Calculated properties

Crystal; System; Method; Remark; Mean phonon-defect scattering rate from the force-constant change alone (0.5 THz) [ns⁻¹]; Mean phonon-defect scattering rate from the force-constant change alone (1 THz) [ns⁻¹]; Mean phonon-defect scattering rate from the force-constant change alone (1.5 THz) [ns⁻¹]; Mean phonon-defect scattering rate from the force-constant change alone (2 THz) [ns⁻¹]; Mean phonon-defect scattering rate from the force-constant change alone (3 THz) [ns⁻¹]; Mean phonon-defect scattering rate from the force-constant change alone (4 THz) [ns⁻¹]
w-indium mononitride; substitutional silicon on the indium site, q = +1, n_def = 1 × 10²⁰ cm⁻³, no scattering by free carriers; PBEsol (partly with r²SCAN force constants) + T-matrix and Boltzmann transport; "the same calculation in r2SCAN missed its lab check on dopants that give free carriers; the defect's scattering is probably a little low; the host's gap nearly or wholly closes in this functional"; 0.013; 0.20; 1.2; 4.6; 34; 53